DFT results

formula & system & theory & remark & Ti 2p3/2 core-level binding energy relative to E$_{F}$ (calibrated against one experimental peak) [eV] \\
\hline
bare C54-TiSi2(001) & surface Ti atom (bonded to 8 Si, and to O of the adsorbate; 0.1 Å above the adsorbate-free surface's top heavy atom) beside reacted SiMe3(OMe) (split into C3H9Si (on Si and Ti) and CH3O (on Ti)), coverage 0.64 per nm² & PBEsol ΔSCF on r2SCAN+rVV10 geometries & its lab check passed, but had no case like this; the thin slab distorts; the surface is metastable, as it has a lower form; its calibration, in a metal, may not carry over; other products may be lower & 454.33 \\